tetragonal CdZnTe2(100) [zincblende (110)] with a hexagonal Ru(10-10) overlayer
functional: r2SCAN+rVV10 with HSE06 band edges
remark: this method failed a lab check: a barrier's change between two metals on one substrate
electron barrier: 0.94 eV
hole barrier: 0.59 eV

Al_Ge at the GaAs/Ge(110) heterointerface, 1.46×10¹⁴ cm⁻²
functional: r2SCAN
energy relative to the main interface site (in place of Ge, in the interior of Ge): 0.21 eV
energy relative to the main interface site (in place of Ge, in the fourth atomic layer of Ge): 0.21 eV
energy relative to the main interface site (in place of Ge, in the second atomic layer of Ge): 0.22 eV
energy relative to the main interface site (in place of Ge, in the first atomic layer of Ge): 0.00 eV

Au on SiGe(110)
functional: r2SCAN with HSE06 band edges
remark: this method failed a lab check: a barrier's change between two contacts on one III–V crystal; this method failed a lab check: a barrier's change between two nitrides or other such compounds on Si or Ge
electron barrier: 0.79 eV
hole barrier: 0.24 eV

rhombohedral Ga2O3(0001) with a fcc Cu(111) overlayer
functional: r2SCAN+rVV10 with HSE06 band edges
remark: this method failed a lab check: a barrier's change between two metals on one substrate
electron barrier: 1.57 eV
hole barrier: 3.06 eV
observed: Cu on Ga2O3 (β): Schottky barrier for electrons 1.13 eV (n-type, doping 5-8E18 per cm3, e-beam evaporated contact, ideality factor 1.53, I-V)

tetragonal InGaP2(100) [zincblende (110)]/tetragonal Ga2AsP(112) [zincblende (110)] interface, fit 4
functional: HSE06
remark: not checked against measurements
valence offset (film less substrate): -0.14 eV
conduction offset (film less substrate): -0.11 eV

face-centered cubic Rh(111)/rhombohedral KYS2(0001) stack
functional: r2SCAN+rVV10
remark: this method failed a lab check: work of separation
work of separation: 0.44 J/m²

triclinic Te3SeO8(001)/tetragonal LaOF(100) stack
functional: r2SCAN+rVV10
work of separation: 0.51 J/m²
shortest distance across: 1.74 Å
interface dipole: 1.26 eV

Be4B on c-BN(110)
functional: r2SCAN
interface energy: 3.51 J/m²

film of Zn(0001) on ZrSiO4(101) (zircon structure)
functional: r2SCAN+rVV10
spacing: 2.31 Å

CdMgTe (Cd content 31.25%)/HgMgTe (Hg content 43.75%) heterojunction on a (001) CdTe substrate
functional: HSE06+SOC
electron barrier from the first layer into the second: -0.695 eV
hole barrier from the first layer into the second: -0.313 eV
calculated first layer's gap: 2.313 eV
calculated second layer's gap: 1.304 eV

L12 ThRh3(100)/tetragonal GeO2(100) stack
functional: r2SCAN+rVV10
remark: this method failed a lab check: work of separation
work of separation: 1.86 J/m²

monoclinic HfS3(001)/tetragonal LaCuOSe(100) stack
functional: r2SCAN+rVV10
work of separation: 0.46 J/m²
shortest distance across: 3.16 Å
interface dipole: 1.17 eV

LaScO3/PbTiO3 heterojunction on a (001) KNbO3 substrate
functional: a dielectric-dependent hybrid+SOC
remark: this method failed a lab check: barrier for electrons
electron barrier from the first layer into the second: -2.744 eV

CaSi on CdTe(001)
functional: r2SCAN with HSE06 band edges
remark: this method failed a lab check: a barrier's change between two contacts on one III–V crystal; this method failed a lab check: a barrier's change between two nitrides or other such compounds on Si or Ge
electron barrier: 0.00 eV
hole barrier: 1.24 eV

β-(Al0.125Ga0.875)2O3/β-(Al0.75Ga0.25)2O3 heterojunction on a (010) β-(Al0.125Ga0.875)2O3 substrate
functional: a dielectric-dependent hybrid+SOC
electron barrier from the first layer into the second: 1.218 eV
calculated first layer's gap: 5.310 eV
calculated second layer's gap: 6.705 eV

face-centered cubic Pd(110)/hexagonal WC(10-10) stack
functional: r2SCAN+rVV10
work of separation: 4.27 J/m²
shortest distance across: 1.96 Å
contact potential: -0.67 eV